## monoclinic Cu3SbS3 (P2_1/c)
r2SCAN shifted to the HSE06 gap results
computed onset above band gap: 0.31 eV
onset of direct absorption at 10 per μm: 2.70 eV
direct absorption at 589 nm: 1.2 per μm
efficiency of an ideal solar cell 0.5 μm thick by direct absorption: 18.5 %

## rhombohedral Na4In3AlS8 (R-3m)
DFT-r2SCAN results
mean Bader charge (Na): 0.86 e
mean Bader charge (In): 1.46 e
mean Bader charge (Al): 2.33 e
mean Bader charge (S): -1.27 e

## RbCuHgCl4 (P21/m)
r2SCAN+rVV10 results
quadrupole coupling size (Cu): 46.5 MHz
highest NQR line (Cu): 23.8 MHz

## monoclinic Ba6AuIn2N (P2_1/c)
DFT-r2SCAN results
states at Fermi level with spin-orbit coupling: 0.43 per eV per atom

## orthorhombic CaBi2O(PO4)2 (Pnma)
r2SCAN shifted to the HSE06 gap + spin-orbit coupling results
refractive index at 589 nm (along a): 2.06
refractive index at 589 nm (along b): 2.05
refractive index at 589 nm (along c): 1.95

## Ba3SiI2 (Fddd)
r2SCAN+rVV10 results
shear modulus: 12.5 GPa
Young's modulus: 31.7 GPa
Poisson ratio: 0.26
density: 4.43 g/cm³
hydrostatic bulk modulus: 22.5 GPa
universal anisotropy index: 1.1

## C12H10CoN4O6V2 (P-1)
r2SCAN+rVV10 results
energy of formation: -0.6 eV per atom

## monoclinic K3La2YO6 (C2/m)
DFT-r2SCAN results
volume: 18 Å³ per atom

## monoclinic KNa2ZrF8 (P2/m)
DFT-r2SCAN results
quadrupole coupling size (Na): 2.69 MHz
highest NQR line (Na): 1.48 MHz
field gradient Vzz (Zr): -3.77 ×10²¹ V/m²
field gradient's asymmetry (Zr): 0.79
quadrupole coupling size (Zr): 16.1 MHz
highest NQR line (Zr): 4.40 MHz

## cubic RuO4 (ruthenium tetroxide) (P-43n), 99Ru Mössbauer effect
r2SCAN+rVV10 results
mean isomer shift against Ru metal: 1.07 mm/s

## orthorhombic Cu2Br3 (Imm2)
r2SCAN+rVV10 results
net moment: 0.1 μB per atom

## tetragonal SrScRh2 (P4/mmm)
DFT-r2SCAN results
states at the Fermi level: 0.45 per eV per atom

## monoclinic BiSc6Se5 (C2/m)
DFT-r2SCAN results
electrons per atom (filled shells, Se 4p): 4.7
band centre from the Fermi level (filled shells, Se 4p): -5.22 eV

## orthorhombic SrSb2Se4 (Cmcm)
r2SCAN+rVV10 results
mean electron mass: 0.18 electron masses

## tetragonal LaInBi2 (P4/mmm)
r2SCAN+rVV10 results
quadrupole coupling size (In): 242 MHz
highest NQR line (In): 40.3 MHz
field gradient Vzz (Bi): 60.2 ×10²¹ V/m²
field gradient's asymmetry (Bi): 0.00
quadrupole coupling size (Bi): 614 MHz
highest NQR line (Bi): 102 MHz

## orthorhombic V2O5 (vanadium(V) oxide) (Pbam)
r2SCAN + spin-orbit coupling results
valence spin splitting: 0.00 meV
valence spin splitting coefficient α: 0.00 eV Å
conduction spin splitting: 0.00 meV
conduction spin splitting coefficient α: 0.00 eV Å